Calculated properties

| Compound | Case | Functional | Remark | Bader charge of the reacting Si atom at the transition state [e] | Bader charge of the reacting H atom at the transition state [e] |
|---|---|---|---|---|---|
| amorphous SiO2 surface with 4.1 OH nm⁻² | etch step (*O)SiF3 + H2O(g) → *OH + SiF3(OH)(g) (H2O breaking the last Si-O back bond; once the site has reacted with 2 HF), at a site where one Si atom starts bonded to F at 1.56, F at 1.57, F at 1.57, O at 1.60 Å, 1.45 nm² cell | r2SCAN+rVV10 | one patch of a glass that a learned potential made; one site of one small amorphous model; the surface is metastable, as it has a lower form | 3.38 | 0.65 |